| compound | symmetry | system | method | remark | result |
|---|---|---|---|---|---|
| tetragonal CoMnPd2 | I4/mmm | - | SevenNet-l3i5 (machine-learned potential) | - | B0 117 GPa |
| triclinic Hg3Mg2Si4Sr2Zn | P1 | ordered Cm structure with 39% unlike-atom pairs | HSE | - | calculated electronic band gap 0.0 eV |
| trigonal Pt2Se5TeV | P3m1 | - | r²SCAN+rVV10 | - | lowest zone-center optical phonon frequency (negative if imaginary) 23.17 cm-1 |
| orthorhombic CuNiPdSb | Pmmm | - | SevenNet-0 (machine-learned potential) | without LO-TO splitting | highest phonon wavenumber at q = 0 (without LO–TO splitting) 181 cm-1 |